DFT results

Compound & Space group & Functional & Result \\
\hline
ordered NaI$_{0.5}$Cl$_{0.5}$ & R$\bar{3}$m & r²SCAN+rVV10 & electron mass (in the ab plane) 0.41 m_e; electron mass (along c) 0.33 m_e \\
K$_5$AuBr$_4$ & C2/m & r²SCAN+rVV10 & electron mass (along b) 0.33 m_e; electron mass (at 15° from the normal to the bc plane) 23 m_e; electron mass (at 15° from c) 44 m_e \\
MgNpS3 & P21/m & r²SCAN & electron mass (at 15° from [10−1]) 5.5 m_e; electron mass (along b) 20 m_e; electron mass (at 18° from [101]) 25 m_e \\
LiScGa$_2$Cl$_6$ & P2$_1$/c & r²SCAN & electron mass (along c) 1.9 m_e; electron mass (along b) 2.6 m_e; electron mass (normal to the bc plane) 7.1 m_e \\
K$_5$TaO$_5$ & C2/c & r²SCAN & electron mass (at 4° from [10−1]) 0.62 m_e; electron mass (across that direction) 0.56 m_e \\
KCe$_2$NbO$_6$ & C2/m & r²SCAN+U & electron mass (along b) 2.4 m_e; electron mass (at 14° from the normal to the ab plane) 5.0 m_e; electron mass (at 14° from a) 26 m_e \\
CaPtNpO$_6$ & P$\bar{3}$1c & r²SCAN & electron mass (in the ab plane) 4.1 m_e; electron mass (along c) 20 m_e \\
Ca$_2$HgBr$_6$ & C2/m & r²SCAN+rVV10 & electron mass (along b) 0.40 m_e; electron mass (at 16° from a) 0.47 m_e; electron mass (at 16° from the normal to the ab plane) 0.56 m_e \\
Rb$_4$ZnH$_6$ & Cm & r²SCAN & electron mass (along b) 1.1 m_e; electron mass (at 11° from the normal to the bc plane) 1.3 m_e; electron mass (at 11° from c) 2.2 m_e \\
Sc2(SeO3)2(SeO4) & P21/c & r²SCAN & electron mass (at 6° from [101]) 2.8 m_e; electron mass (along b) 6.5 m_e; electron mass (at 22° from a) 12 m_e \\
silver(I) nitrate & R3m & r²SCAN & electron mass (in the ab plane) 0.70 m_e; electron mass (along c) 3.7 m_e \\
ordered Hf$_{0.875}$Ti$_{0.125}$O$_2$ & P1 & r²SCAN & electron mass (at 31° from the normal to the ac plane) 11 m_e; electron mass (at 26° from a) 26 m_e \\
SrSc2Se4 & P2/m & r²SCAN+rVV10 & electron mass (along b) 0.34 m_e; electron mass (along [101]) 0.41 m_e; electron mass (at 5° from [10−1]) 3.9 m_e \\
RbLaGe(CN$_2$)$_4$ & I$\bar{4}$ & r²SCAN & electron mass (in the ab plane) 1.2 m_e; electron mass (along c) 1.4 m_e \\
K$_2$Cu$_2$GeS$_4$ & P2/c & r²SCAN & electron mass (normal to the bc plane) 0.35 m_e; electron mass (along c) 0.47 m_e; electron mass (along b) 0.77 m_e \\
AgVOF4 & P21/c & r²SCAN & electron mass (at 13° from a) 33 m_e \\
taaffeite (Mg$_3$BeAl$_8$O$_{16}$) & - & r²SCAN & electron mass (in the ab plane) 0.40 m_e; electron mass (along c) 0.43 m_e \\
CdTa(BF$_4$)F$_6$ & P2$_1$/c & r²SCAN & electron mass (along b) 23 m_e; electron mass (at 5° from [101]) 41 m_e \\
(NH4)2Cu2P6O18·8H2O & P-1 & r²SCAN+rVV10 & electron mass (at 3° from a) 37 m_e \\
BaAuScTe$_3$ & Pnma & r²SCAN+rVV10 & electron mass (along b) 0.37 m_e; electron mass (along a) 1.2 m_e; electron mass (along c) 5.2 m_e \\
C$_{12}$H$_{11}$N$_3$O$_3$ & P$\bar{1}$ & r²SCAN+rVV10 & electron mass (at 19° from b) 2.4 m_e; electron mass (at 20° from the normal to the bc plane) 10 m_e; electron mass (at 10° from the normal to the ab plane) 11 m_e \\
HgGaTeCl & P3m1 & r²SCAN+rVV10 & electron mass (in the ab plane) 0.30 m_e; electron mass (along c) 0.56 m_e \\
C$_7$H$_6$N$_4$S & P$\bar{1}$ & r²SCAN+rVV10 & electron mass (at 7° from the normal to the bc plane) 4.6 m_e; electron mass (at 4° from [01−1]) 13 m_e \\
C3H14Cl5N & Cc & r²SCAN+rVV10 & electron mass (at 12° from [101]) 0.58 m_e; electron mass (along b) 0.67 m_e; electron mass (at 17° from [10−1]) 0.70 m_e \\